Computed values

Cu2InO4 in I41/a, tetragonal, neutral antisite Cu on the In sublattice, 28-atom cell by BEEF-vdW => electronic density of states near the Fermi level (within about 0.4 eV) 0.425 states/eV per atom, spin polarisation near the Fermi level 9.89 %, M_tot per cell 1.024 μ_B, highest spin moment of any atom 0.247 μ_B
MoN (molybdenum mononitride) in P3m1, trigonal, B replacing N, 1 in 18 by r2SCAN+D3(BJ) => electronic density of states near the Fermi level (within about 0.4 eV) 0.500 states/eV per atom
NbWTi2C4 in R-3m, rhombohedral by AM05 => electronic density of states near the Fermi level (within about 0.4 eV) 0.345 states/eV per atom
Sc4Rh7Ge6 in Im-3m, cubic, Al replacing Ge, 1 in 12 by hybrid DFT (HSE06) => electronic density of states near the Fermi level (within about 0.4 eV) 0.338 states/eV per atom
U3As4 in I-43d, cubic, Hf replacing U, 1 in 12 by PBEsol+D3(BJ) => electronic density of states near the Fermi level (within about 0.4 eV) 1.956 states/eV per atom, spin polarisation near the Fermi level 73.74 %, M_tot per cell 21.53 μ_B, highest spin moment of any atom 1.733 μ_B
Ca2Ni3AgSb4 in P-4m2 by DFT (r2SCAN) => electronic density of states near the Fermi level (within about 0.4 eV) 0.461 states/eV per atom
La4Pt in I4/m, Zn substituting for Pt, 1 in 5 by optB88-vdW => electronic density of states near the Fermi level (within about 0.4 eV) 1.396 states/eV per atom
Pt6Pd2Cu in P-6m2 by hybrid DFT (HSE06) => electronic density of states near the Fermi level (within about 0.4 eV) 0.783 states/eV per atom
W2TiMoS8 in Pmm2, orthorhombic, As replacing S (next to 2 Mo and 1 W), 1 in 32 by HSE06+D3(BJ) => electronic density of states near the Fermi level (within about 0.4 eV) 0.232 states/eV per atom
TaIr3Al2 in P4/mmm, tetragonal, neutral Ir monovacancy (13-fold site), 24-atom cell by MS-B86bl => electronic density of states near the Fermi level (within about 0.4 eV) 0.339 states/eV per atom
SrCu4As2 in P42/mnm, tetragonal, Mg replacing Cu, 1 in 16 by DFT (LDA) => electronic density of states near the Fermi level (within about 0.4 eV) 0.254 states/eV per atom
TiPd3 in I4/mmm by DFT-PBEsol => electronic density of states near the Fermi level (within about 0.4 eV) 0.646 states/eV per atom
NbSn3S7Se in P3m1, trigonal, Bi replacing Sn (site 3 of 3), 1 in 9 by rVV10 => electronic density of states near the Fermi level (within about 0.4 eV) 0.266 states/eV per atom
orthorhombic dinickel silicide, Cu replacing Ni (site 1 of 2), 1 in 16 by DFT-PBEsol => electronic density of states near the Fermi level (within about 0.4 eV) 0.417 states/eV per atom
Zr4AlC2Sb in P-6m2, neutral Al-on-Sb antisite, 32-atom cell by hybrid DFT (HSE06) => electronic density of states near the Fermi level (within about 0.4 eV) 0.300 states/eV per atom
HfAu2 in I4/mmm, neutral Hf vacancy, 27-atom cell by DFT-PBEsol => electronic density of states near the Fermi level (within about 0.4 eV) 0.326 states/eV per atom
Ta7Nb5 in Cmmm, orthorhombic, vanadium replacing Nb (site 3 of 3), 1 in 10 by DFT (r2SCAN) => electronic density of states near the Fermi level (within about 0.4 eV) 1.335 states/eV per atom
Ca2TiPd3Sb4 in C222, orthorhombic, Sn replacing Sb (site 1 of 3), 1 in 12 by DFT (r2SCAN) => electronic density of states near the Fermi level (within about 0.4 eV) 0.373 states/eV per atom, spin polarisation near the Fermi level 22.00 %, highest spin moment of any atom 0.502 μ_B
TaCo2Al in Fm-3m, cubic, Li replacing Al, 1 in 8 by r2SCAN+rVV10 => electronic density of states near the Fermi level (within about 0.4 eV) 0.272 states/eV per atom, spin polarisation near the Fermi level 93.95 %, M_tot per cell 14 μ_B, highest spin moment of any atom 1.087 μ_B
K3ZrNb2O9 in P-3m1, trigonal, neutral interstitial N atom, 30-atom cell by r2SCAN+D3(BJ)+SOC (remark: doubtful: the average over energy may be far from the value at the Fermi level itself, and can even change the other way) => electronic density of states near the Fermi level (within about 0.4 eV) 0.092 states/eV per atom
HfTa2Pt2S10 in P-1 by optPBE-vdW => electronic density of states near the Fermi level (within about 0.4 eV) 0.296 states/eV per atom
TiMnS4 in P2/m, As substituting for S (next to 1 Mn and 2 Ti), 1 in 24 by r2SCAN+rVV10 => electronic density of states near the Fermi level (within about 0.4 eV) 0.241 states/eV per atom, spin polarisation near the Fermi level 29.40 %, M_tot per cell 17.1 μ_B, highest spin moment of any atom 3.047 μ_B
VPd9Zn2 in P4/mmm by DFT (r2SCAN) => electronic density of states near the Fermi level (within about 0.4 eV) 0.835 states/eV per atom
Ba5Ge2Bi in I4/mcm, neutral Ba interstitial, 32-atom cell by DFT-PBEsol => electronic density of states near the Fermi level (within about 0.4 eV) 0.720 states/eV per atom
Au2Cu3InSn6 in Cm, monoclinic, neutral antisite Au on the Cu sublattice (next to 1 Cu, 1 In and 6 Sn), 36-atom cell by DFT-PBEsol => electronic density of states near the Fermi level (within about 0.4 eV) 0.347 states/eV per atom
Ru5CoAl6 in P4/mmm, tetragonal, neutral interstitial N atom, 24-atom cell by DFT (r2SCAN) => electronic density of states near the Fermi level (within about 0.4 eV) 0.549 states/eV per atom
WC-type niobium nitride, Mo replacing Nb, 12.5% Mo by SOGGA => electronic density of states near the Fermi level (within about 0.4 eV) 0.165 states/eV per atom
Zr3CoPtNiAl3 in P3, trigonal by r2SCAN-L (remark: doubtful: the average over energy may be far from the value at the Fermi level itself, and can even change the other way) => electronic density of states near the Fermi level (within about 0.4 eV) 0.474 states/eV per atom
Zr3IrN in Cmcm, neutral Zr vacancy (14-fold site), 30-atom cell by hybrid DFT (HSE06) => electronic density of states near the Fermi level (within about 0.4 eV) 0.475 states/eV per atom
Mg4AuZn3 in R-3m, rhombohedral, Pt replacing Au, 1 in 4 by r2SCAN+SOC => electronic density of states near the Fermi level (within about 0.4 eV) 0.289 states/eV per atom
La2Au4CuGa3 in P-4m2, tetragonal, Pd replacing Au (site 3 of 3), 12.5% Pd by DFT-PBEsol => electronic density of states near the Fermi level (within about 0.4 eV) 0.601 states/eV per atom
Ti3TaMo8 in Immm, W substituting for Mo (next to 4 Mo, 1 Ta and 3 Ti), 1 in 24 by DFT (r2SCAN) => electronic density of states near the Fermi level (within about 0.4 eV) 0.741 states/eV per atom